{"formula": "vdW heterojunction of 1L MgBr2 on 1L ZrSe2 with antiparallel AbC-AcB stacking order", "case": "registry given bottom first, anions in caps, strained to a shared lattice constant a", "xc": "optB86b-vdW", "remark": "not checked against measurements", "electrostatic potential of the top vacuum region relative to the bottom one [mV]": 146.4, "ω_shear (rigid layers) [cm^-1]": 15.4, "rigid-layer breathing mode frequency [cm^-1]": 31.6}
{"formula": "PtSe2-supported SnSSe layer (Se-Sn-S upward) in AbC AcB registry", "case": "registry given bottom first, anions in caps, strained to a shared lattice constant a", "xc": "rev-vdW-DF2", "remark": "not checked against measurements", "electrostatic potential of the top vacuum region relative to the bottom one [mV]": -108.5, "ω_shear (rigid layers) [cm^-1]": 16.3, "rigid-layer breathing mode frequency [cm^-1]": 25.6}
{"formula": "bilayer of GaSe-type GaInSe2 (Se-In-Ga-Se from the bottom) on SnSe2 in AbC BccB stacking", "case": "registry given bottom first, anions in caps, strained to a shared lattice constant a", "xc": "optB86b-vdW", "remark": "not checked against measurements", "electrostatic potential of the top vacuum region relative to the bottom one [mV]": 305.4, "ω_shear (rigid layers) [cm^-1]": 13.5, "rigid-layer breathing mode frequency [cm^-1]": 25.8}
{"formula": "a bilayer of GaSe-type GaInTe2 (Te-Ga-In-Te from the bottom) in AbbA CaaC stacking", "case": "sites lettered from the bottom, anions in capitals", "xc": "optB86b-vdW", "remark": "not checked against measurements", "electrostatic potential of the top vacuum region relative to the bottom one [mV]": -151.4, "ω_shear (rigid layers) [cm^-1]": 12.1, "rigid-layer breathing mode frequency [cm^-1]": 20.7}